Calculated properties

## Ba₂LaNb₀.₅Bi₀.₅O₆ (C2/m), randomly mixed alloy
r²SCAN results
energy of formation: -2.9 eV per atom

## ZrTaSb (101) surface (I4/mmm), terminated by half a layer of Ta, with Sb beneath
r²SCAN results
outer atoms move out from slab middle (Ta): -0.60 Å

## Chevrel-phase KMo₆S₈ (101̄1) surface, K-terminated, with S beneath
r²SCAN results
work function: 3.0 eV

## shandite-type Rh₃Sn₂S₂ (0001) surface, S-terminated, with Rh₃Sn beneath
r²SCAN results
work function: 5.5 eV

## SrS₂ (strontium disulfide) (I4/mcm), F on the S site, growth conditions most conducive to defect formation
r2SCAN with HSE06 band edges results
remark: further charges may be stable
formation energy with Fermi level at valence band top (charge 0): 1.90 eV
formation energy with Fermi level at valence band top (charge -1): 2.21 eV

## MgZrIrIn (F4̄3m), Ir-site vacancy, growth conditions most conducive to defect formation
r2SCAN with HSE06 band edges results
formation energy with Fermi level at valence band top (charge +3): 2.80 eV
formation energy with Fermi level at valence band top (charge +2): 2.39 eV
formation energy with Fermi level at valence band top (charge +1): 2.10 eV
formation energy with Fermi level at valence band top (charge 0): 2.89 eV
formation energy with Fermi level at valence band top (charge -1): 3.82 eV

## Sr₂Pt₃ZnGe₄ (001) surface (P4̄m2), terminated by half a layer of Sr, with Ge beneath
r²SCAN results
work function: 2.1 eV

## 4H-carborundum, defect pair of Cl on the C site and interstitial N
HSE results
net spin moment (charge 0): 0 μB
net spin moment (charge -1): 1 μB

## YZrAs (103) surface (I4/mmm), terminated by half a layer of Zr, with As beneath
r²SCAN results
surface energy: 1.4 J/m²

## YCuOSe (101) surface (P4/nmm), Y-terminated, with CuO beneath
r²SCAN results
filled surface states above valence top: 0.24 eV
empty surface states below conduction bottom: 0.18 eV
tensile surface stress averaged over directions: 0.2 N/m

## zinc-blende ZnSe, vacancy-assisted diffusion of substitutional Mg on Zn sites, q = -2
HSE results
migration barrier (in all three dimensions): 1.31 eV
top of the highest hop in which the guest moves: 0.71 eV

## Li₄TaNb₃O₁₂ (R3), Mg on the Li site, under growth conditions most conducive to the defect, on the 3a site at (0, 0, 0.5)
r2SCAN with HSE06 band edges results
remark: further charges may be stable
formation energy with Fermi level in mid gap: -1.39 eV